Q: What does r²SCAN+rVV10 give for the reaction O-Sn(OMe)3* + H2O → O-Sn(OH)(OMe)2* + MeOH (co-reactant's ligand exchange; following O-H* + Sn(OMe)4 → O-Sn(OMe)3* + MeOH; the grafted Sn is bonded to one O and one OH of the surface) on hydroxylated rutile SnO2(110), with 4.7 terminal OH and 4.7 bridging OH per nm² (1.29 nm² supercell) (remark: sensitive to the slab's thickness; the starting surface has a lower form)?
A: The d(Sn–O) of the new bond in the product is 2.03 Å.